Calculated properties

| formula | space group | method | remark | net magnetic moment μ [μB per atom] |
|---|---|---|---|---|
| monoclinic NaCdInBi2 | #10 | r2SCAN+rVV10 | - | 0.00 |
| monoclinic HfRu2Se6 | #12 | r2SCAN+rVV10 | - | 0.00 |
| tetragonal Zr8CoPd6Au2Pb8 | #111 | DFT (PBEsol) | the magnetic order is undecided | 0.03 |
| monoclinic ZnBe4Te5 | #5 | r2SCAN+rVV10 | - | 0.00 |
| monoclinic Sr3CoFeO5 | #8 | r2SCAN+U | - | 0.00 |
| m-ZrO2 | - | r2SCAN+U | - | 0.00 |
| Hf2ZrNi9 | P63/mmc | r2SCAN meta-GGA | - | 0.00 |
| monoclinic BiVSiO6 | #7 | r2SCAN+rVV10 | - | 0.00 |
| monoclinic Mn5(HAsO4)2(AsO4)2·4H2O | #15 | r2SCAN+U | - | 0.13 |
| orthorhombic Bi2ZrO5 | #43 | r2SCAN+rVV10 | - | 0.00 |
| monoclinic Nb2SeS2 | #14 | r2SCAN+rVV10 | - | 0.00 |
| monoclinic CoAl3O6 | #7 | r2SCAN meta-GGA | - | 0.00 |
| orthorhombic GeW2O6 | #63 | r2SCAN meta-GGA | - | 0.00 |
| hexagonal close-packed Re | - | r2SCAN meta-GGA | - | 0.00 |
| monoclinic SrY2Te4 | #12 | r2SCAN+rVV10 | - | 0.00 |
| monoclinic ordered Rb0.75Li0.25BF4 | #6 | r2SCAN meta-GGA | - | 0.00 |